First-principles data

Within transition-state theory with Eckart tunneling on ωB97M-V//ωB97X-D3(BJ), the gas-phase abstraction Rh(EtCp)(cod) + OH → Rh(cyclo[C(CH2CH2)CHCHCHCH])(cod) + H2O (cod: 1,5-cyclooctadiene) (remark: not checked against measurements) is found to have a log10 rate constant (cm3 molecule-1 s-1, 100 °C, high-P limit) of -13.1, a log10 rate constant (cm3 molecule-1 s-1, 200 °C, high-P limit) of -12.9, a log10 rate constant (cm3 molecule-1 s-1, 300 °C, high-P limit) of -12.8 and a log10 rate constant (cm3 molecule-1 s-1, 400 °C, high-P limit) of -12.7. Within transition-state theory with Eckart tunneling on r2SCAN-D4//ωB97X-D3(BJ), the gas-phase addition MoOCl4 + SiH3N(CH3)2 → Mo(N(CH3)2)(SiH3O)Cl4 (remark: not checked against measurements; may be far slower at low pressure) is found to have a log10 rate constant (cm3 molecule-1 s-1, 100 °C, high-P limit) of -24.8, a log10 rate constant (cm3 molecule-1 s-1, 200 °C, high-P limit) of -23.0, a log10 rate constant (cm3 molecule-1 s-1, 300 °C, high-P limit) of -21.8 and a log10 rate constant (cm3 molecule-1 s-1, 400 °C, high-P limit) of -20.9. the vapor-phase ligand metathesis of NbI₅ with Al(C₂H₅)₃ giving Nb(C₂H₅)I₄ and Al(C₂H₅)₂I was studied in transition-state theory with Eckart tunneling on PBE0-D3(BJ)//ωB97X-D3(BJ) (remark: not checked against measurements; one step's saddle wasn't found in DFT; overstated, as the saddle lies below the reactants), where its log10 rate constant (cm3 molecule-1 s-1, 100 °C, high-P limit) equals -13.0, its log10 rate constant (cm3 molecule-1 s-1, 200 °C, high-P limit) equals -13.7, its log10 rate constant (cm3 molecule-1 s-1, 300 °C, high-P limit) equals -14.2 and its log10 rate constant (cm3 molecule-1 s-1, 400 °C, high-P limit) equals -14.5. the gas-phase abstraction Cu(CH3NC(CH3)NCH3) + O → Cu(CH₃NC(CH₂)NCH₃) + OH (Me-amd: N,N'-dimethylacetamidinate) was studied in transition-state theory with Eckart tunneling on PW6B95-D3(BJ)//ωB97X-D3(BJ) (remark: not checked against measurements; in ωB97M-V at 300 °C it's limited by collisions, so only an upper bound; overstated, as the saddle lies below the reactants; the pair may be trapped as a complex), where its log10 rate constant (cm3 molecule-1 s-1, 100 °C, high-P limit) equals -9.2, its log10 rate constant (cm3 molecule-1 s-1, 200 °C, high-P limit) equals -9.2, its log10 rate constant (cm3 molecule-1 s-1, 300 °C, high-P limit) equals -9.1 and its log10 rate constant (cm3 molecule-1 s-1, 400 °C, high-P limit) equals -9.1. Within transition-state theory with Eckart tunneling on CCSD(T)//ωB97X-D3(BJ), the gas-phase protolysis SiCl(OH)3 + H2O → Si(OH)4 + HCl (remark: the same calculation in ωB97M-V missed its lab check on rates; part of the path wasn't followed, so the barrier may be higher) is found to have a log10 rate constant (cm3 molecule-1 s-1, 100 °C, high-P limit) of -22.5, a log10 rate constant (cm3 molecule-1 s-1, 200 °C, high-P limit) of -20.7, a log10 rate constant (cm3 molecule-1 s-1, 300 °C, high-P limit) of -19.6 and a log10 rate constant (cm3 molecule-1 s-1, 400 °C, high-P limit) of -18.7. the gas-phase reaction MoCl5 + SiH3OH → Mo(OSiH3)Cl4 + HCl (second reactant: a molecular model of a lone silanol, in its smallest model; surface modeled: silica) was studied in transition-state theory with Eckart tunneling on ωB97M-V//ωB97X-D3(BJ) (remark: not checked against measurements), where its log10 rate constant (cm3 molecule-1 s-1, 100 °C, high-P limit) equals -16.4, its log10 rate constant (cm3 molecule-1 s-1, 200 °C, high-P limit) equals -16.1, its log10 rate constant (cm3 molecule-1 s-1, 300 °C, high-P limit) equals -15.9 and its log10 rate constant (cm3 molecule-1 s-1, 400 °C, high-P limit) equals -15.7. the gas-phase protolysis Pt(CH3)(NH2)2Cp + NH3 → Pt(NH2)3Cp + CH4 was studied in transition-state theory with Eckart tunneling on PBE0-D3(BJ)//ωB97X-D3(BJ) (remark: the same calculation in ωB97M-V missed its lab check on rates), where its log10 rate constant (cm3 molecule-1 s-1, 100 °C, high-P limit) equals -35.6, its log10 rate constant (cm3 molecule-1 s-1, 200 °C, high-P limit) equals -31.1, its log10 rate constant (cm3 molecule-1 s-1, 300 °C, high-P limit) equals -28.1 and its log10 rate constant (cm3 molecule-1 s-1, 400 °C, high-P limit) equals -25.9. Within transition-state theory with Eckart tunneling on ωB97M-V//ωB97X-D3(BJ), the gas-phase abstraction Ti(CH3CH(CH3)O)4 + OH → Ti(CH3CH(CH2)O)(CH3CH(CH3)O)3 + H2O (remark: not checked against measurements; overstated, as the saddle lies below the reactants) is found to have a log10 rate constant (cm3 molecule-1 s-1, 100 °C, high-P limit) of -11.5, a log10 rate constant (cm3 molecule-1 s-1, 200 °C, high-P limit) of -11.9, a log10 rate constant (cm3 molecule-1 s-1, 300 °C, high-P limit) of -12.2 and a log10 rate constant (cm3 molecule-1 s-1, 400 °C, high-P limit) of -12.3. SnCl₂ + HBr → SnBrCl + HCl (gas-phase protonolysis) was studied in transition-state theory with Eckart tunneling on ωB97M-V//ωB97X-D3(BJ) (remark: this method missed its lab check on rates; overstated, as the saddle lies below the reactants), where its log10 rate constant (cm3 molecule-1 s-1, 100 °C, high-P limit) equals -12.1, its log10 rate constant (cm3 molecule-1 s-1, 200 °C, high-P limit) equals -12.3, its log10 rate constant (cm3 molecule-1 s-1, 300 °C, high-P limit) equals -12.4 and its log10 rate constant (cm3 molecule-1 s-1, 400 °C, high-P limit) equals -12.4. the vapor-phase protolysis Si(CH₃)₂(N(CH₃)₂)(OH) + H₂O → Si(CH₃)(N(CH₃)₂)(OH)₂ + CH₄ was studied in transition-state theory with Eckart tunneling on ωB97M-V//ωB97X-D3(BJ) (remark: this method missed its lab check on rates), where its log10 rate constant (cm3 molecule-1 s-1, 100 °C, high-P limit) equals -39.0, its log10 rate constant (cm3 molecule-1 s-1, 200 °C, high-P limit) equals -34.0, its log10 rate constant (cm3 molecule-1 s-1, 300 °C, high-P limit) equals -30.7 and its log10 rate constant (cm3 molecule-1 s-1, 400 °C, high-P limit) equals -28.3. Within transition-state theory with Eckart tunneling on r2SCAN-D4//ωB97X-D3(BJ), the gas-phase protolysis IrClF5 + HCl → IrCl2F4 + HF (remark: the same calculation in ωB97M-V missed its lab check on rates; one step's saddle wasn't found in DFT; strong spin-orbit coupling is left out) is found to have a log10 rate constant (cm3 molecule-1 s-1, 100 °C, high-P limit) of -30.2, a log10 rate constant (cm3 molecule-1 s-1, 200 °C, high-P limit) of -26.3, a log10 rate constant (cm3 molecule-1 s-1, 300 °C, high-P limit) of -23.8 and a log10 rate constant (cm3 molecule-1 s-1, 400 °C, high-P limit) of -22.0. Within transition-state theory with Eckart tunneling on ωB97M-V//ωB97X-D3(BJ), the gas-phase protolysis Rh(EtCp)(cod) + HCOOH → Rh(HCOO)(cod) + EtCpH (EtCpH: 1-ethylcyclopentadiene, cod: 1,5-cyclooctadiene) (remark: this method missed its lab check on rates; part of the path wasn't followed, so the barrier may be higher) is found to have a log10 rate constant (cm3 molecule-1 s-1, 100 °C, high-P limit) of -29.5, a log10 rate constant (cm3 molecule-1 s-1, 200 °C, high-P limit) of -26.6, a log10 rate constant (cm3 molecule-1 s-1, 300 °C, high-P limit) of -24.6 and a log10 rate constant (cm3 molecule-1 s-1, 400 °C, high-P limit) of -23.1. Within transition-state theory with Eckart tunneling on PW6B95-D3(BJ)//ωB97X-D3(BJ), RuOClF₃ + HCl → RuOCl₂F₂ + HF (gas-phase protonolysis) (remark: the same calculation in ωB97M-V missed its lab check on rates) is found to have a log10 rate constant (cm3 molecule-1 s-1, 100 °C, high-P limit) of -18.7, a log10 rate constant (cm3 molecule-1 s-1, 200 °C, high-P limit) of -17.6, a log10 rate constant (cm3 molecule-1 s-1, 300 °C, high-P limit) of -16.9 and a log10 rate constant (cm3 molecule-1 s-1, 400 °C, high-P limit) of -16.3. Within transition-state theory with Eckart tunneling on CCSD(T)//ωB97X-D3(BJ), the vapor-phase ligand metathesis of RhCl₃ with Si₂H₆ giving RhHCl₂ and SiH₃SiH₂Cl (remark: not checked against measurements; in ωB97M-V at 300 °C it's limited by collisions, so only an upper bound; a ground state's spin is unsure; needs a change of spin, so may be far slower; overstated, as the saddle lies below the reactants; a path in another spin may be far faster; its basis overbinds saddles with such heavy atoms, so the barrier is probably too low) is found to have a base-10 logarithm of the bimolecular rate constant in cm³ molecule⁻¹ s⁻¹ for the triplet path at 100 °C in the high-pressure limit of -9.5, a base-10 logarithm of the bimolecular rate constant in cm³ molecule⁻¹ s⁻¹ for the triplet path at 200 °C in the high-pressure limit of -9.4, a base-10 logarithm of the bimolecular rate constant in cm³ molecule⁻¹ s⁻¹ for the triplet path at 300 °C in the high-pressure limit of -9.5 and a base-10 logarithm of the bimolecular rate constant in cm³ molecule⁻¹ s⁻¹ for the triplet path at 400 °C in the high-pressure limit of -9.6. SiCl₄ + (CH₃)₂NNH₂ → SiCl₃NHN(CH₃)₂ + HCl (gas-phase protonolysis) was studied in transition-state theory with Eckart tunneling on ωB97M-V//ωB97X-D3(BJ) (remark: this method missed its lab check on rates), where its log10 rate constant (cm3 molecule-1 s-1, 100 °C, high-P limit) equals -24.5, its log10 rate constant (cm3 molecule-1 s-1, 200 °C, high-P limit) equals -22.5, its log10 rate constant (cm3 molecule-1 s-1, 300 °C, high-P limit) equals -21.2 and its log10 rate constant (cm3 molecule-1 s-1, 400 °C, high-P limit) equals -20.3. the gas-phase oxidative addition Ir(hfac)(CO)2 + CH3CH2I → Ir(C2H5)(hfac)I(CO)2 (hfac: hexafluoroacetylacetonate) was studied in transition-state theory with Eckart tunneling on ωB97M-V//ωB97X-D3(BJ) (remark: this method missed its lab check on rates; may be far slower at low pressure; backside and radical paths weren't searched), where its log10 rate constant (cm3 molecule-1 s-1, 100 °C, high-P limit) equals -35.7, its log10 rate constant (cm3 molecule-1 s-1, 200 °C, high-P limit) equals -31.4, its log10 rate constant (cm3 molecule-1 s-1, 300 °C, high-P limit) equals -28.5 and its log10 rate constant (cm3 molecule-1 s-1, 400 °C, high-P limit) equals -26.5.